DFT-PBEsol predicts that the (110) surface of MgYSc4 [P4/mmm] (9.4 Å film) has a surface energy per unit area of 1.15 J/m2.
PET-MAD-S 1.6 (machine-learned potential) gives the (101) surface of Sr4CaZn [P4/mmm] (11.5 Å film) a surface energy per unit area of 0.53 J/m2.
DFT-PBEsol predicts that the (112̄0) surface plane of trigonal IrRhCoCu intermetallic [P3m1, trigonal] (t_film = 4.0 Å) has a surface energy per unit area of 2.73 J/m2.
DFT-PBEsol gives the tetragonal titanium palladium aluminum antimonide Ti₂Pd₂AlSb (1 1 0) surface [I4̄2d, tetragonal] (t_film = 4.3 Å) a surface energy per unit area of 1.70 J/m2.
DFT (LDA) gives the (11-20) surface of RuIrPd [P3m1] (8.1 Å film) (remark: doubtful: it includes the strain energy of another functional's geometry) a surface energy per unit area of 3.38 J/m2.
DFT-PBEsol predicts that the (1 0 0) surface plane of orthorhombic AgSn₅ intermetallic [Cmmm, orthorhombic] (t_film = 7.5 Å) has a surface energy per unit area of 0.46 J/m2.
MS2 gives the rhombohedral potassium calcium bromide KCaBr₃ (101̄1) surface [R3̄, rhombohedral] (t_film = 12.5 Å) (remark: doubtful: it includes the strain energy of another functional's geometry) a surface energy per unit area of 0.23 J/m2.
HSEsol gives the (1 0 0) surface plane of orthorhombic PtAu intermetallic [Cmmm, orthorhombic] (t_film = 9.7 Å) (remark: doubtful: it includes the strain energy of another functional's geometry) a surface energy per unit area of 2.01 J/m2.